DFT results

Compound & System & Theory & Remark & Result \\
\hline
interstitial F at the coincidence interface of tetragonal MoSi2(110) with Ti(0001) & 1 solute per 0.71 nm², 4:9 surface unit cell match, twist angle 0.1°, Ti strain 2.8% and 2.5% & PBEsol & the same calculation in r2SCAN missed its lab check; an idealized interface, with no sites tried inside the Ti; the conductor would break within itself first & Rice-Wang embrittlement energy per solute atom, signed negative for embrittlers and positive for cohesion enhancers, solute ending up on the MoSi$_{2}$ fracture surface -0.33 eV \\
interstitial B at the coincidence interface of C54 TiSi2(001) with Si-terminated 3C-SiC(111) & one solute per 0.59 nm² of interface, 3:7 surface-cell match, rotation angle 10.7°, SiC under 1.6% and 1% in-plane strain, a shortest, c longest & RPBE & the same calculation in r2SCAN missed its lab check; an idealized interface, with no sites tried inside the SiC; a lower, rearranged form isn't counted & Rice-Wang embrittlement energy per solute atom, signed negative for embrittlers and positive for cohesion enhancers, solute ending up on the TiSi$_{2}$ fracture surface -0.33 eV \\